We ran r²SCAN on Rb3SbF6 (R3, rhombohedral) ((0001) in-plane biaxial strain of +2%, no out-of-plane cell relaxation) (remark: doubtful) and found that its mean electron effective mass is 1.21 electron masses.

We ran r2SCAN+rVV10 on rhombohedral aluminum carbide (strained +3.38% in shear between [0001] and [11-20]) and found that its mean electron effective mass is 0.36 electron masses.